- Cs₃MoF₈ (I4̄2m, no. 121): r²SCAN+U electron effective mass m* 3.80 m0